Computed values

BeSi4O9 (space group P42)
functional: derived from a search for surface states (r2SCAN)
remark: may differ on a face or cut of like energy; a learned potential puts a cut that couldn't be used 0.79 J/m² lower
share of the crystal's semilocal gap that the face keeps: 43 %